DFT results

clean Ir(111), Cl atom (bonded to Mo) of intact adsorbed MoOCl4, at a coverage of 0.98/nm²
functional: PBEsol ΔSCF on r²SCAN+rVV10 geometries
remark: its lab check passed, but had no case like this; partly dissociated, with a bond stretched by over 18%; at best metastable, as a reacted form is lower; a charge-transfer final state, so the main line may lie higher
Cl 2p3/2 binding energy (referenced to the Fermi level, calibrated to one measured line): 197.77 eV

rearranged form of amorphous Si3N4 with NH2 and NH, one impact of a neutral 5 eV H atom, incident along the normal, on a line that passes 1.12 Å from N 4.2 Å below the top and 0.41 Å from Si 5.2 Å below the top, slab at 0 K, depths below the host's highest atom, negative above it
functional: r²SCAN molecular dynamics
remark: the total energy wasn't well conserved; one trajectory, not a mean; a learned potential made the glass
total kinetic energy of the slab atoms after 55.4 fs: 0.44 eV
total kinetic energy of the slab atoms after 96.7 fs: 0.41 eV

reaction Nb(SH)5(g) + e⁻ → Nb(SH)4⁻(g) + SH(g)
functional: PBE0-D3(BJ)//ωB97X-D3(BJ)
remark: not checked against measurements; a ground state's spin is unsure
thermochemical threshold at 0 K: 0.18 eV

SiH2OCH3 adsorbed on Si-terminated ZrSi2(021) (axes c < a < b)
functional: r²SCAN+rVV10//rev-vdW-DF2
remark: the same calculation in rev-vdW-DF2 missed its lab check
formation energy w.r.t. CH4(g) + H2O(g) + SiH4(g) + H2(g): -0.96 eV

monoclinic (P21/c) HfO2 with Gd on 6.25% of the cation sites and compensating vacancies on 1.56% of the O sites, clamped to the polar phase's (111) plane at -1% biaxial strain, in its own lowest orientation, one quasi-random Hf30Gd2O63 cell
functional: r²SCAN+rVV10
remark: the monoclinic phase is strongly distorted
V per cation: 34.76 Å3
(σxx + σyy)/2 with z along the plane normal, tensile positive: 0.7 GPa

ionizing collision of an electron with a free GaCl3(CO) molecule producing GaCl2(CO) + Cl⁺ + 2e
functional: CCSD(T)//ωB97X-D3(BJ)
remark: not checked against measurements
thermochemical threshold at 0 K: 17.22 eV

zinc-blende InP in F-43m, Al on In's site, neutral, 1e20 defects/cm³, 300 K, relaxation-time approximation
functional: HSE06 (partly with r²SCAN force constants) + T-matrix and Boltzmann transport
remark: the same calculation in r2SCAN missed its lab check
phonon frequency at 50% cumulative lattice thermal conductivity: 1.3 THz
phonon mean free path Λ corresponding to a normalized cumulative thermal conductivity of 50%: 580 nm

amorphous InGaZnO4 cooled from the melt at 270 K/ps, O atom (bonded to 2 In and 2 Zn; 3.71 Å from the defect) at an O vacancy holding one H (charge -1; as H on metal; the missing O was bonded to 1 In, 1 Ga and 1 Zn; nearest metals Zn at 1.6 Å, In at 2.0 Å, Ga at 2.5 Å, Zn at 3.1 Å and Zn at 3.5 Å)
functional: r²SCAN
remark: such values missed their lab check; a learned potential made the glass; it may ionize in a larger cell; metals trap two of the electrons, and in HSE06 such forms are almost never as stable as charge +1; includes a lasting rearrangement of the glass
¹⁷O NMR quadrupolar coupling parameter C_Q: -2.65 MHz
electric field gradient asymmetry parameter: 0.81